compound; space group; system; method; result
Hf₃TaS₂Te₅Se; Pm, No. 6; +3% biaxial strain in the (010) plane; MS-B86bl; density of states within about 0.4 eV of the Fermi level 0.387 states/eV per atom
TaTiCo₂; P4/mmm, No. 123; -4.5% uniaxial strain along [001], other dimensions held; PBEsol; "density of states within about 0.2 eV of the Fermi level 1.236 states/eV per atom; mean Fermi velocity 3.330 10⁵ m/s; energy relative to the unstrained cell 22.50 meV/atom; uniaxial stress, positive in tension -13.02 GPa"
Nb₂W₂S₅Se₃; P3m1, No. 156; at 3 GPa; r2SCAN+D3(BJ); density of states within about 0.4 eV of the Fermi level 0.428 states/eV per atom
HfO; P6̄2m, No. 189; -3% uniaxial strain along [11-20], other dimensions held; HSE06; "calculated smallest direct gap 0.522 eV; energy relative to the unstrained cell 14.93 meV/atom; uniaxial stress, positive in tension -13.11 GPa"